{"formula": "(0001) face of ruthenium with 25% of its hcp hollows filled by oxygen in a 2×2 superstructure", "case": "surface Ru atom (bonded to O and 9 Ru, and to Mo of the adsorbate; 1.2 Å below the adsorbate-free surface's top heavy atom) beside intact adsorbed Mo(NMe2)4, surface coverage 0.99 nm⁻²", "xc": "r2SCAN ΔSCF on r2SCAN+rVV10 geometries", "remark": "its lab check passed, but had no case like this; partly dissociated, with a bond stretched by over 18%", "Ru 3d5/2 core-level binding energy relative to E_F (calibrated against one experimental peak) [eV]": 280.16, "ΔE_B(Ru 3d5/2) relative to the substrate line [eV]": 0.16, "initial-state part of BE(Ru 3d5/2) − BE(substrate Ru 3d5/2) [eV]": 0.09, "final-state contribution to the Ru 3d5/2 core-level shift relative to the substrate peak [eV]": 0.07}
{"formula": "clean RuAl(110)", "case": "surface Ru atom (bonded to 6 Al and 4 Ru, and to C of the adsorbate; 0.1 Å above the adsorbate-free surface's top heavy atom; Ru-Al 2.54 to 2.64 Å, Ru-Ru 2.92 to 3.11 Å, Ru-adsorbate C 2.29 Å) beside reacted W(CO)6 (split into C4O4W (on Al and Ru) and 2 × CO (on Ru)), surface coverage 1.00 nm⁻²", "xc": "PBEsol ΔSCF on r2SCAN+rVV10 geometries", "remark": "its lab check passed, but had no case like this; its calibration, in a metal, may not carry over; other products may be lower", "Ru 3d5/2 core-level binding energy relative to E_F (calibrated against one experimental peak) [eV]": 278.61}